DFT results

Compound & Space group & System & Theory & Result & lab value \\
\hline
AlB2-type ThAl2 & - & - & PBE & calculated density 6.76 g cm⁻³; energy above the convex hull of competing phases -41 meV/atom; cohesive energy per atom 4.83 eV/atom; DOS at EF 0.20 per eV per atom & density = 6.822 g/cm³ (X-ray density) \\
Tl2Cu9Se6 & P2_1/m & element: Cu, temperature: 600, vacancies: 0 & PET-MAD corrected by r2SCAN, by classical dynamics & base-10 logarithm of the tracer self-diffusion coefficient of copper at 600 K with no defects introduced (value or upper bound) -6.04 log₁₀ of cm²/s; activation energy of copper self-diffusion in the defect-free crystal from molecular dynamics with a DFT-corrected interatomic potential 0.40 eV & - \\
WTeSe & P-3m1 & - & HSE06+D3 & net spin moment 0.00 Bohr magnetons per atom & - \\
ZrTeO4 & P21/c & - & r2SCAN+rVV10 & net spin moment 0.00 Bohr magnetons per atom & - \\
LiRe2Al3 & P4/mmm & - & r2SCAN+rVV10 & volume 14.3 Å³ per atom & - \\
NaNbN2 & I-42d & - & r²SCAN & formation enthalpy -0.97 eV/atom & - \\
ThRh2B2C & I4/mmm & (110) surface & r²SCAN & surface energy 1.98 J m-2 & - \\
ordered Cs0.5K0.5MgF3 & Fm-3m & gap: HSE06, wavelength: 589, thickness: 500 & r²SCAN & theoretical EP at the smallest direct gap 5.57 eV & - \\
TiN gate on the HfO2/SiO2 dielectric bilayer (2.1 nm/0.4 nm) with 3 O-plane and 4 contact-plane sites unoccupied and a cap plane containing 2 aluminum and 1 zirconium atoms & - & - & PBE & threshold voltage 0.540 V; log10 of the gate leakage current density -4.76 A/cm²; number of channel carriers per unit area 2.89 10¹²/cm²; effective workfunction 4.73 eV; W_sep 7.10 J m-2 & - \\
SmPt3Si & P4mm & - & r²SCAN & calculated density 14.09 g cm⁻³; energy above the convex hull of competing phases -30 meV/atom; DOS at EF 0.47 per eV per atom & - \\
AgSb2Te4 & R3m & - & r2SCAN+rVV10 & energy above the convex hull of competing phases 67 meV/atom; DOS at EF 0.56 per eV per atom & - \\
BaSb2 & Cmcm & (111) face & PBE & surface energy 0.23 J m-2 & - \\